| Compound | Space group | Case | Theory | Remark | Result |
|---|---|---|---|---|---|
| LaFe2Ga | #194 | spins ferromagnetic | r2SCAN | doubtful | volume 19.8 Å^3/atom |
| NiRuCu3 | #44 | +3.38% shear strain between [010] and [100] | HISS | - | calculated Eg 0.00 eV |
| VCu | #221 | - | PET-OMat-S (machine-learned potential) | - | volume 13.0 Å^3/atom |
| Ta2Mn3Al | #123 | - | PET-OMat-S (machine-learned potential) | - | bulk modulus B0 184 GPa |
| Rh7Cd | Fm-3m | - | PET-OMat-S (machine-learned potential) | - | volume 14.7 Å^3/atom |
| MnFe4Al3 | #123 | - | LDA | doubtful | volume 10.8 Å^3/atom |
| NbAl6 | #12 | - | PBEsol+DMFT | - | maximum PM-phase persistent d-shell moment 0.102 μ_B; largest instantaneous d-shell moment m_inst 1.736 μ_B; m*/m_band 1.038 |
| Ba2ScBiZr2O9 | #65 | - | revTPSS | - | calculated Eg 2.08 eV |
| SrGeF6 | #166 | - | SOGGA | - | static dielectric constant 11.3 |
| CaCr2O5 | #11 | on the lattice of SrCr2O5 | PBEsol | - | D(E) averaged from about 0.4 eV below to about 0.4 eV above EF 0.419 states/eV per atom; maximum site-projected spin moment 1.509 μ_B |
| NbIrCo | #194 | - | HSE06 | - | D(E) averaged from about 0.2 eV below to about 0.2 eV above EF 0.516 states/eV per atom; shear modulus (VRH average) 144.5 GPa; Hill Young's modulus EH 373.5 GPa; elastic stiffness coefficient c11 518.3 GPa; elastic stiffness coefficient c12 242.3 GPa; elastic stiffness coefficient c13 159.1 GPa |
| Mg2Ir3Ga | R-3m | on the lattice of Mg2Co3Ga | HSE06 | - | elastic stiffness coefficient c33 265.4 GPa; elastic stiffness coefficient c44 49.37 GPa; isotropic Poisson ratio (VRH) 0.422; polycrystalline P-wave velocity 4.748 km s⁻¹; vt (polycrystal) 1.748 km s⁻¹; Debye temperature derived from elastic moduli 239.0 K |